Simulation summary

ZrCa6S8 (space group Fm-3m)
functional: HISS+SOC
calculated smallest direct gap: 3.512 eV

B4P2AsSb (space group R3m)
functional: PET-MAD-S 1.6 (machine-learned potential)
remark: without LO-TO splitting
highest zone-center phonon: 817 cm⁻¹

Ag2Ni2CaSrSi4 (space group C222)
functional: DFT-PBEsol
volume: 17 Å³ per atom

AlGa3N4 (space group R3m)
functional: PBE0
volume: 11 Å³ per atom

SrSe3 (space group Pc)
functional: DFT-r2SCAN
hole mass (harmonic mean over directions): 0.487 m_e
shear modulus (Hill average): 12.79 GPa
Young's modulus (Hill average): 33.70 GPa
Poisson's ratio (Hill average): 0.317
longitudinal speed of sound in a polycrystal: 3.211 km/s

MgCu2SiSe2Te2 (space group C2)
functional: mBEEF
hole mass (harmonic mean over directions): 0.386 m_e

CTiV (space group P-3m1), 4 + 4 superlattice
functional: DFT-HSE06
density of states within about 0.4 eV of the Fermi level: 0.456 states/eV per atom

BiCuSeO (space group P4/nmm), at 6 GPa
functional: DFT-PBEsol
remark: without LO-TO splitting
highest zone-center phonon: 443 cm⁻¹